Simulation summary

formula, space group, theory, result
Na6PtGe2, R-3m, r2SCAN, 5d-projected electron count per Pt site in the occupied bands 9.2; centroid of the occupied Pt 5d PDOS (EF = 0) -2.74 eV; 4s-projected electron count per Ge site in the occupied bands 1.6; centroid of the occupied Ge 4s PDOS (EF = 0) -7.96 eV; 4p-projected electron count per Ge site in the occupied bands 3.6; centroid of the occupied Ge 4p PDOS (EF = 0) -1.52 eV
La2Pd6Ge, C2/m, r2SCAN, 4s-projected electron count per Ge site in the occupied bands 1.4; centroid of the occupied Ge 4s PDOS (EF = 0) -9.44 eV; 4p-projected electron count per Ge site in the occupied bands 2.7; centroid of the occupied Ge 4p PDOS (EF = 0) -3.69 eV
TmScO2Te, P21/m, r2SCAN, 5d-projected electron count per Tm site in the occupied bands 1.4; barycentre of the filled part of the Tm 5d band referenced to the valence band edge Ev -4.60 eV; 3d-projected electron count per Sc site in the occupied bands 1.3; barycentre of the filled part of the Sc 3d band referenced to the valence band edge Ev -4.46 eV; 2p-projected electron count per O site in the occupied bands 4.9; barycentre of the filled part of the O 2p band referenced to the valence band edge Ev -4.81 eV
SrCdCl4, I41/a, r²SCAN+rVV10, 4d-projected electron count per Cd site in the occupied bands 10; barycentre of the filled part of the Cd 4d band referenced to the valence band edge Ev -6.35 eV; 3p-projected electron count per Cl site in the occupied bands 5.7; barycentre of the filled part of the Cl 3p band referenced to the valence band edge Ev -1.14 eV
La2GaGe3, Fmmm, r2SCAN, 4p-projected electron count per Ga site in the occupied bands 2.1; centroid of the occupied Ga 4p PDOS (EF = 0) -3.43 eV; 4s-projected electron count per Ge site in the occupied bands 1.3; centroid of the occupied Ge 4s PDOS (EF = 0) -8.87 eV; 4p-projected electron count per Ge site in the occupied bands 2.7; centroid of the occupied Ge 4p PDOS (EF = 0) -3.26 eV
CsK(SH)2, Pm, r²SCAN+rVV10, 3p-projected electron count per S site in the occupied bands 5.0; barycentre of the filled part of the S 3p band referenced to the valence band edge Ev -1.22 eV
Sr2Pt4Ge3Sb, P-4m2, r2SCAN, 5d-projected electron count per Pt site in the occupied bands 9.1; centroid of the occupied Pt 5d PDOS (EF = 0) -3.69 eV; 4s-projected electron count per Ge site in the occupied bands 1.6; centroid of the occupied Ge 4s PDOS (EF = 0) -8.95 eV; 4p-projected electron count per Ge site in the occupied bands 3.0; centroid of the occupied Ge 4p PDOS (EF = 0) -3.73 eV
Sr8GaGe2, C2/m, r2SCAN, 4s-projected electron count per Ga site in the occupied bands 1.7; centroid of the occupied Ga 4s PDOS (EF = 0) -5.75 eV; 4p-projected electron count per Ga site in the occupied bands 3.5; centroid of the occupied Ga 4p PDOS (EF = 0) -1.04 eV; 4s-projected electron count per Ge site in the occupied bands 1.8; centroid of the occupied Ge 4s PDOS (EF = 0) -7.94 eV
In3Sn2Bi2, Immm, r²SCAN+rVV10, 5s-projected electron count per In site in the occupied bands 1.5; centroid of the occupied In 5s PDOS (EF = 0) -4.37 eV; 5p-projected electron count per In site in the occupied bands 1.5; 5s-projected electron count per Sn site in the occupied bands 1.6; centroid of the occupied Sn 5s PDOS (EF = 0) -6.59 eV; 5p-projected electron count per Sn site in the occupied bands 2.3
C10H22CoN4O16P4, P-1, r²SCAN+U+rVV10, 2p-projected electron count per N site in the occupied bands 3.2; barycentre of the filled part of the N 2p band referenced to the valence band edge Ev -6.26 eV; 1s-projected electron count per H site in the occupied bands 0.5; barycentre of the filled part of the H 1s band referenced to the valence band edge Ev -7.18 eV; 3d-projected electron count per Co site in the occupied bands 7.2; barycentre of the filled part of the Co 3d band referenced to the valence band edge Ev -2.05 eV
PrSiAs3, Pna21, r2SCAN, 5d-projected electron count per Pr site in the occupied bands 2.0; centroid of the occupied Pr 5d PDOS (EF = 0) -2.56 eV; 3p-projected electron count per Si site in the occupied bands 2.4; 4s-projected electron count per As site in the occupied bands 1.6; centroid of the occupied As 4s PDOS (EF = 0) -10.74 eV; 4p-projected electron count per As site in the occupied bands 3.6
C16H15FN2O4, P-1, r²SCAN+rVV10, 2p-projected electron count per C site in the occupied bands 2.6; barycentre of the filled part of the C 2p band referenced to the valence band edge Ev -5.39 eV; 1s-projected electron count per H site in the occupied bands 0.6; barycentre of the filled part of the H 1s band referenced to the valence band edge Ev -5.93 eV; 2p-projected electron count per O site in the occupied bands 4.3; barycentre of the filled part of the O 2p band referenced to the valence band edge Ev -4.67 eV
C12H9BrClN3O3, Cc, r²SCAN+rVV10, 2p-projected electron count per C site in the occupied bands 2.7; barycentre of the filled part of the C 2p band referenced to the valence band edge Ev -4.87 eV; 1s-projected electron count per H site in the occupied bands 0.7; barycentre of the filled part of the H 1s band referenced to the valence band edge Ev -5.30 eV; 2p-projected electron count per O site in the occupied bands 4.5; barycentre of the filled part of the O 2p band referenced to the valence band edge Ev -3.34 eV
ScSe, P63/mmc, r2SCAN, 3d-projected electron count per Sc site in the occupied bands 2.0; centroid of the occupied Sc 3d PDOS (EF = 0) -3.03 eV; 4p-projected electron count per Se site in the occupied bands 4.7; centroid of the occupied Se 4p PDOS (EF = 0) -5.10 eV
CoNiB, Fmmm, r2SCAN, 3d-projected electron count per Co site in the occupied bands 7.7; centroid of the occupied Co 3d PDOS (EF = 0) -2.67 eV; 3d-projected electron count per Ni site in the occupied bands 8.8; centroid of the occupied Ni 3d PDOS (EF = 0) -2.40 eV; 2p-projected electron count per B site in the occupied bands 2.8; centroid of the occupied B 2p PDOS (EF = 0) -5.35 eV
CrVMoO6, P42nm, r²SCAN+U, 3d-projected electron count per Cr site in the occupied bands 4.0; barycentre of the filled part of the Cr 3d band referenced to the valence band edge Ev -2.47 eV; 3d-projected electron count per V site in the occupied bands 2.9; barycentre of the filled part of the V 3d band referenced to the valence band edge Ev -3.19 eV; 4d-projected electron count per Mo site in the occupied bands 3.4; barycentre of the filled part of the Mo 4d band referenced to the valence band edge Ev -4.40 eV